Crystal	Space group	Case	Functional	Remark	Result
BaAlGeH	P3m1	on the lattice of SrAlGeH	GGA-PBEsol	-	frequency of the lowest Γ-point optical mode (negative values denote imaginary frequencies) 122.6 1/cm
InGaO<sub>3</sub>	R-3	(0001) plane strained biaxially by +2%	r2SCAN+rVV10	-	frequency of the lowest Γ-point optical mode (negative values denote imaginary frequencies) 135.4 1/cm
B2 MgAg	-	+1.5% uniaxial deformation along [110]	PBE+SOC	-	frequency of the lowest Γ-point optical mode (negative values denote imaginary frequencies) 210.0 1/cm
BN	P-6m2	(0001) plane strained biaxially by +1%	r2SCAN+rVV10	-	frequency of the lowest Γ-point optical mode (negative values denote imaginary frequencies) 56.52 1/cm
YLuAl₂O₆	No. 164	-	GGA-PBEsol	-	frequency of the lowest Γ-point optical mode (negative values denote imaginary frequencies) 96.19 1/cm
PdTe<sub>2</sub>	Pa-3	under 2 GPa pressure	GGA-PBEsol	-	frequency of the lowest Γ-point optical mode (negative values denote imaginary frequencies) 53.33 1/cm
HfSSe	-	ultrathin sheet	MACE-MPA-0 (machine-learned potential)	-	frequency of the lowest Γ-point optical mode (negative values denote imaginary frequencies) 41.00 1/cm
GaPO4	I-4	on the lattice of AlPO4	SevenNet-0 (machine-learned potential)	-	frequency of the lowest Γ-point optical mode (negative values denote imaginary frequencies) 118.1 1/cm
Pb<sub>2</sub>ZrSnO<sub>6</sub>	P4mm	-	MACE-MPA-0 (machine-learned potential)	-	frequency of the lowest Γ-point optical mode (negative values denote imaginary frequencies) -54.26 1/cm
KCdSb	P4/nmm	-	r²SCAN	doubtful: the k-mesh, or the interpolation on it, may be too coarse	frequency of the lowest Γ-point optical mode (negative values denote imaginary frequencies) 34.50 1/cm
InGa<sub>3</sub>Al<sub>2</sub>P<sub>6</sub>	P-4m2	-	GFN1-xTB (tight binding)	-	frequency of the lowest Γ-point optical mode (negative values denote imaginary frequencies) 55.20 1/cm
RbNaF2	R-3m	-	GGA-PBEsol	-	frequency of the lowest Γ-point optical mode (negative values denote imaginary frequencies) 104.8 1/cm
ordered In<sub>0.25</sub>Ga<sub>0.25</sub>Al<sub>0.5</sub>N	Pm	-	GGA-PBEsol	-	frequency of the lowest Γ-point optical mode (negative values denote imaginary frequencies) 114.7 1/cm; one-third of the trace of the high-frequency dielectric tensor 5.636; static refractive index n(0) averaged over directions 2.374
Sr<sub>2</sub>CaO<sub>3</sub>	P-3m1	(0001) plane strained biaxially by +2.4%	revPBE+D3	-	frequency of the lowest Γ-point optical mode (negative values denote imaginary frequencies) 97.24 1/cm
wurtzite ZnS	-	+1.5% uniaxial deformation along [0001]	Stillinger-Weber (force field)	-	frequency of the lowest Γ-point optical mode (negative values denote imaginary frequencies) 83.64 1/cm
RhCu<sub>3</sub>Al<sub>8</sub>	C2	-	MACE-MPA-0 (machine-learned potential)	-	frequency of the lowest Γ-point optical mode (negative values denote imaginary frequencies) 91.88 1/cm
HfMo2N3	P63/mmc	-	SevenNet-l3i5 (machine-learned potential)	-	frequency of the lowest Γ-point optical mode (negative values denote imaginary frequencies) 43.95 1/cm
TaW	Cmmm	-	DFT-LDA	-	frequency of the lowest Γ-point optical mode (negative values denote imaginary frequencies) 146.7 1/cm
ThSbTe	P4/nmm	-	PET-OMat-S (machine-learned potential)	-	frequency of the lowest Γ-point optical mode (negative values denote imaginary frequencies) 53.88 1/cm
Mg2Br3I	P3m1	+1.5% uniaxial strain along [11-20]	PBE+D3(BJ)	-	frequency of the lowest Γ-point optical mode (negative values denote imaginary frequencies) 23.19 1/cm; one-third of the trace of the high-frequency dielectric tensor 3.686
β-tin Si	I41/amd	+4.5% uniaxial strain along [110]	PBE+D3	-	frequency of the lowest Γ-point optical mode (negative values denote imaginary frequencies) 113.0 1/cm
ordered Hf<sub>0.5</sub>Zr<sub>0.5</sub>O<sub>2</sub>	P-4m2	-	MACE-MPA-0 (machine-learned potential)	-	frequency of the lowest Γ-point optical mode (negative values denote imaginary frequencies) 38.66 1/cm
Pb<sub>2</sub>SnHf<sub>3</sub>O<sub>9</sub>	P4/mmm	-	MACE-MPA-0 (machine-learned potential)	-	frequency of the lowest Γ-point optical mode (negative values denote imaginary frequencies) -138.3 1/cm
2H-Si<sub>0.5</sub>Ge<sub>0.5</sub>	-	-	MACE-MPA-0 (machine-learned potential)	-	frequency of the lowest Γ-point optical mode (negative values denote imaginary frequencies) 91.36 1/cm